{"formula": "HfZrO₄", "sg": "Pc", "case": "aluminum–yttrium defect pair (AlHf–YHf), polar orthorhombic phase, alternating Hf/Zr (001) layers, charge state -2", "xc": "r2SCAN", "Bader charge of O (one atom 3.2 Å from the defect's centre) [e]": -1.34, "Bader charge of O (mean over 2 atoms 3.4 Å from the defect's centre) [e]": -1.33, "Bader charge of O (one atom 3.5 Å from the defect's centre, the lower in value of 2 sorts there) [e]": -1.43, "Bader charge of O (one atom 3.5 Å from the defect's centre, the higher in value of 2 sorts there) [e]": -1.27, "Bader charge of O (one atom 3.9 Å from the defect's centre) [e]": -1.33, "Bader charge of Hf (one atom 4.2 Å from the defect's centre) [e]": 2.64}
{"formula": "Re", "sg": "P6₃/mmc", "case": "scandium diffusing by the vacancy mechanism, substitutional on the Re site, paired with V_Re", "xc": "RPBE on r2SCAN geometries", "remark": "not checked against measurements", "migration barrier (within the (001) plane) [eV]": 1.57, "upper bound on the migration barrier (in all three dimensions) [eV]": 1.67, "top of the highest hop in which the guest moves (above the lowest guest-vacancy pair) [eV]": 0.10, "solute-vacancy binding energy (positive if they attract) [eV]": 0.51}
{"formula": "substitutionally Ge-doped Zn₂SnO₄ (P₄₁₂₂) (6.25% of Zn sites, 1.5×10²¹ cm⁻³)", "case": "neutral impurity under periodic boundary conditions, site surrounded by 4 O, site-symmetry group 2, cell held at the undoped r2SCAN lattice, without spin-orbit coupling", "xc": "r2SCAN", "remark": "not checked against measurements; another form is close in energy, and other methods may prefer it; one dopant per cell can't show mixed charge states", "number of free carriers per dopant in the host's bands": 0.00}
{"formula": "H₂O₂(ads) → 2 OH(ads) on Ir(111) with 7.8 preadsorbed Cl atoms per nm²", "case": "A = 1.03 nm²", "xc": "harmonic transition-state theory on RPBE//rev-vdW-DF2", "remark": "the layer rearranges into a higher form than its reference, and a lower one may exist; the saddle has no imaginary mode on a rigid slab; the search may have missed a lower arrangement of the layer; the saddle is mainly another motion than the bond's breaking; the reactant is unbound in this method, so this means little", "log10 of the forward rate constant in s⁻¹ (200 °C)": 10.2, "log10 of the forward rate constant in s⁻¹ (300 °C)": 10.6, "log10 of the forward rate constant in s⁻¹ (400 °C)": 11.0}
{"formula": "amorphous SiO₂ containing one OH for every six silicon atoms (simulated as Si₃₆O₇₅H₆)", "case": "reaction Si-O + CH3OH → Si-OCH3 + H-O of one molecule with one Si-O bond, at a typical Si–O–Si linkage of 128°, breaking bond 1.62 Å, target Si bonded to 4 O, leaving O to 2 Si", "xc": "transition-state theory on r2SCAN+rVV10", "remark": "not checked against measurements; the glass is a bond-switching model; may be several orders of magnitude too high; the highest of 2 saddles; rough, as the saddle's unstable mode wasn't resolved; a higher saddle may lie on the way; no tunnelling or back reaction", "log10 of the rate constant in s⁻¹ (once the molecule is beside the bond, 25 °C)": -14.7, "log10 of the rate per bond in s⁻¹ (in equilibrium with the gas at 1 bar, 25 °C)": -23.2}
{"formula": "gaseous BBr3(thf)", "case": "name: tribromo(tetrahydrofuran)boron", "xc": "binary-encounter-Bethe (BEB) theory on G0W0 levels//ωB97X-D3(BJ)", "remark": "not checked against measurements", "total electron-impact ionization cross section at 10 eV [Å²]": 0.179, "total electron-impact ionization cross section at 12 eV [Å²]": 1.98, "total electron-impact ionization cross section at 15 eV [Å²]": 5.62, "total electron-impact ionization cross section at 20 eV [Å²]": 11.8, "total electron-impact ionization cross section at 30 eV [Å²]": 20.2, "total electron-impact ionization cross section at 50 eV [Å²]": 26.5}
{"formula": "clean monoclinic ZrO₂(1̄11) surface", "case": "surface Zr atom (bonded to 5 O, and to C of the adsorbate; 1.0 Å below the adsorbate-free surface's top heavy atom) beside reacted CF2 (split into CF (on O and Zr) and F (on Zr)), 0.75 nm⁻² coverage", "xc": "HSE06 ΔSCF on r2SCAN+rVV10 geometries", "remark": "its lab check passed, but had no case like this; its calibration, in a metal, may not carry over; other products may be lower; less sure for a transition metal in a compound", "core-level Zr 3d5/2 binding energy (from the vacuum level of the adsorbate-free surface, calibrated to one measured line) [eV]": 186.73}
{"formula": "second intermediate (Int2) for H₂F₃⁻ attack on Si(CH₃)₂(NH₂)-NHSiH₃ (a cluster representing SiCN) leading to Si–N bond rupture in water", "case": "3 further explicit waters, etchant at 1 mol/L, associative path; at this point: adduct", "xc": "B3LYP-D4/C-PCM", "Si-N distance (bond to the leaving group) [Å]": 1.862, "Si-F distance (new bond) [Å]": 1.746, "angle between the new bond and the bond to the leaving group [degrees]": 87}
{"formula": "Si–Si bond cleavage in the silicon cluster model SiH₃-SiH₃ by OH⁻ in aqueous solution", "case": "plus 2 explicit H2O, etchant conc. 1 M, proceeding associatively", "xc": "LC-ωPBE-D3(BJ)/SMD//B3LYP-D4", "remark": "this method missed its lab check", "Gibbs energy barrier at 25 °C (largest rise from the reactants or any minimum reached first) [kJ/mol]": 42.1, "log10 of the Eyring rate per bond in s⁻¹ (25 °C, 1 mol/L of etchant)": 5.4}
{"formula": "CH₄ on the (101) surface of α-cristobalite SiO₂ carrying 4.9 NH₂ groups per nm²", "case": "undissociated, 0.61 molecules/nm²", "xc": "HSE06-D3//r2SCAN+rVV10", "remark": "not checked against measurements; the surface is metastable, as it has a lower form", "adsorption energy (negative if bound) [eV]": -0.21}
{"formula": "reaction Al(N(CH3)2)2(dmap)* → Al(N(CH3)2)(dmap)* + N(CH3)2* on Al-terminated NiAl(100)", "case": "dmap: 1-dimethylamino-2-propoxide", "xc": "rev-vdW-DF2", "remark": "this method missed its lab check", "activation barrier from the adsorbed reactant [eV]": 0.59, "energy of the transition state relative to the gas-phase reactant [eV]": -2.73}
{"formula": "unfunctionalized (101̄0) face of ZnO in the wurtzite structure", "case": "surface Zn atom (bonded to 3 O, and to O of the adsorbate; level with the adsorbate-free surface's top heavy atom; Zn-O 1.90 to 1.99 Å, Zn-adsorbate O 1.98 Å) beside reacted HCOOH (split into CHO2 (on Zn) and H (on O)), 0.75 nm⁻² coverage", "xc": "PBEsol ΔSCF on r2SCAN+rVV10 geometries", "remark": "its calibration, in a metal, may not carry over; other products may be lower", "core-level Zn 2p3/2 binding energy (from the vacuum level of the adsorbate-free surface, calibrated to one measured line) [eV]": 1026.09}
{"formula": "(Ba, Ta) co-doped monoclinic Hf₀.₅Zr₀.₅O₂ (P21/c) with 6.25% Ba and 12.5% Ta on the cation sites", "case": "no applied stress, one SQS realization with cell contents Hf₁₃Zr₁₃Ta₄Ba₂O₆₄", "xc": "r2SCAN+rVV10", "remark": "the monoclinic phase is strongly distorted", "mean Bader charge of O [e]": -1.33}
{"formula": "amorphous multicomponent oxide with In, Ga and Zn cations in a mole ratio of 1:4:1", "case": "Zn atom (bonded to 4 O; 2.25 Å from the defect) at an O vacancy holding two H (charge 0; as two H on metals; the missing O was bonded to 1 In, 1 Ga and 1 Zn; nearest metals Zn at 2.1 Å, Ga at 2.2 Å, In at 2.6 Å, Ga at 2.8 Å and Zn at 3.1 Å)", "xc": "LAK on r2SCAN geometries", "remark": "such values missed their lab check; a learned potential made the glass", "quadrupole coupling C_Q of ⁶⁷Zn [MHz]": 14.1}
{"formula": "reaction Al(CH3)* → Al* + CH3* on Al/Rh-terminated RhAl(110) precovered with 15.8 Al per nm²", "case": "A = 1.01 nm²", "xc": "rev-vdW-DF2", "remark": "this method missed its lab check on clean surfaces' barriers", "energy of the transition state less that on the clean surface, both relative to the gas [eV]": 0.67}
{"formula": "alpha-Al₂O₃", "case": "yttrium–vacancy defect pair (YAl–VAl), charge 0, spin 1/2, about C1 symmetry, nucleus: Al with 6 O at 1.82 to 2.00 Å, 1.87 Å from the atom with the most spin", "xc": "DD-PBE0 on HSE06 geometries", "remark": "a lower, rearranged state exists; the isotropic part lacks core polarization", "isotropic ²⁷Al hyperfine coupling a [MHz]": -24.4, "axial ²⁷Al hyperfine coupling b (A∥ = a + 2b) [MHz]": 1.30}
{"formula": "homogeneous gas-phase protolytic reaction between SiClI₃ and HI producing SiI₄ and HCl", "xc": "ωB97M-V//ωB97X-D3(BJ)", "Eckart tunneling factor at the highest transition state (100 °C)": 1.1, "Eckart tunneling factor at the highest transition state (200 °C)": 1.1, "Eckart tunneling factor at the highest transition state (300 °C)": 1, "Eckart tunneling factor at the highest transition state (400 °C)": 1}
{"formula": "Si-decorated Σ7(321)/[1̄11] STGB in bcc-W", "case": "substitutional (W replaced), solute loading 1.06 atoms per nm²", "xc": "r2SCAN", "shortest Si-W distance [Å]": 2.52, "Bader charge of the Si solute [e]": -0.49, "expansion normal to the boundary, relative to the clean one [Å]": -0.05}
{"formula": "wurtzite AlN co-doped with Mg (8.33% of cation sites) and V (4.17% of cation sites)", "case": "fully relaxed, one Al₄₂Mg₄V₂N₄₈ SQS, lowest unconstrained polarization switching pathway found for 48 f.u.", "xc": "HSE06 on r2SCAN+rVV10 geometries", "computed band gap (at the transition state) [eV]": 2.5}
{"formula": "ligand exchange Ir(acac)(COD) + BCl₃ → Ir(COD)Cl + BCl₂OC(CH₃)(CHC(CH₃)(O)) in the gas phase", "case": "acac: acetylacetonate, cod: 1,5-cyclooctadiene", "xc": "PBE0-D3(BJ)//ωB97X-D3(BJ)", "remark": "not checked against measurements", "transition-state enthalpy at 298 K (relative to the separated reactants, singlet path, step 1 of 2) [kJ/mol]": 1.0}
{"formula": "Ba+Mo co-substituted ZrO₂ with the tetragonal P42/nmc structure (cation-site fractions: 3.12% Ba, 3.12% Mo)", "case": "no applied stress, one SQS realization with cell contents Zr₃₀BaMoO₆₄", "xc": "PBEsol", "remark": "the same calculation in r2SCAN+rVV10 missed its lab check", "mean static permittivity (at fixed strain)": 45.4, "lowest principal static permittivity (at fixed strain)": 22.5, "middle principal static permittivity (at fixed strain)": 51.9, "highest principal static permittivity (at fixed strain)": 61.8}
{"formula": "(001)-oriented polar orthorhombic ZrO₂ (space group Pca2_1) between short-circuited titanium-terminated TiN(111) electrodes", "case": "8 cation planes thick, rock-salt TiN strained to fit the film, abrupt single-domain model, polarization counted from cubic fluorite, with 1/2 H added for each outermost cation at its top interface, polarized toward the top interface, at the interface that the polarization points away from", "xc": "r2SCAN+rVV10", "remark": "not checked against measurements", "areal density of contacts from the film's O to the electrode's Ti [per nm²]": 22.5, "shortest length of contacts from the film's O to the electrode's Ti [Å]": 2.08, "mean length of contacts from the film's O to the electrode's Ti [Å]": 2.15, "areal density of contacts from the film's Zr to the electrode's Ti [per nm²]": 26.3, "shortest length of contacts from the film's Zr to the electrode's Ti [Å]": 2.93, "mean length of contacts from the film's Zr to the electrode's Ti [Å]": 3.46}
{"formula": "BN", "sg": "F-43m", "case": "vacancy of B next to interstitial H, charge -2, C3v symmetry, local vibrational mode: the only one, mainly a stretch of N-H", "xc": "RPBE at r2SCAN's lattice", "harmonic wavenumber [cm-1]": 2759}
{"formula": "Ti atom occupying an W site in amorphous Ni₅₅W₄₅", "case": "site average", "xc": "r2SCAN", "remark": "not checked against measurements; a learned potential made the glass; only 1 site gave a value", "substitution energy (against bulk Ti and bulk W) [eV]": -0.79}